DFT results

## Pd3Bi (Pmma), r2SCAN structure, axes c < b < a
r2SCAN with spin–orbit coupling + Boltzmann transport with a constant mean free path results
remark: not checked against measurements
three-axis-averaged transverse orbital Δρ/ρ(0) at Bℓ = 100 T nm (ℓ the mean free path): 2.7 %
three-axis-averaged transverse orbital Δρ/ρ(0) at Bℓ = 1000 T nm (ℓ the mean free path): 57 %
orbital contribution to the longitudinal magnetoresistance at Bλ = 100 T nm, averaged over x, y and z: 1.1 %
orbital contribution to the longitudinal magnetoresistance at Bλ = 1000 T nm, averaged over x, y and z: 16 %

## rock-salt SnAs (Fm-3m), DFT-r2SCAN optimised crystal structure
r2SCAN with spin–orbit coupling + Boltzmann transport with a constant mean free path results
remark: not checked against measurements
three-axis-averaged transverse orbital Δρ/ρ(0) at Bℓ = 100 T nm (ℓ the mean free path): 0.24 %
three-axis-averaged transverse orbital Δρ/ρ(0) at Bℓ = 1000 T nm (ℓ the mean free path): 9.0 %
orbital contribution to the longitudinal magnetoresistance at Bλ = 100 T nm, averaged over x, y and z: 0.059 %
orbital contribution to the longitudinal magnetoresistance at Bλ = 1000 T nm, averaged over x, y and z: 3.4 %

## ordered Mg0.5Cd0.5Ag (Fm-3m), DFT-r2SCAN optimised crystal structure
PBEsol + Boltzmann transport with a constant mean free path results
remark: not checked against measurements
three-axis-averaged transverse orbital Δρ/ρ(0) at Bℓ = 100 T nm (ℓ the mean free path): 0.81 %
three-axis-averaged transverse orbital Δρ/ρ(0) at Bℓ = 1000 T nm (ℓ the mean free path): 23 %
orbital contribution to the longitudinal magnetoresistance at Bλ = 100 T nm, averaged over x, y and z: 0.32 %
orbital contribution to the longitudinal magnetoresistance at Bλ = 1000 T nm, averaged over x, y and z: 11 %

## LiPt7 (Fm-3m), DFT-r2SCAN optimised crystal structure
PBEsol + Boltzmann transport with a constant mean free path results
remark: not checked against measurements
three-axis-averaged transverse orbital Δρ/ρ(0) at Bℓ = 100 T nm (ℓ the mean free path): 4.4 %
three-axis-averaged transverse orbital Δρ/ρ(0) at Bℓ = 1000 T nm (ℓ the mean free path): 66 %
orbital contribution to the longitudinal magnetoresistance at Bλ = 100 T nm, averaged over x, y and z: 3.2 %
orbital contribution to the longitudinal magnetoresistance at Bλ = 1000 T nm, averaged over x, y and z: 44 %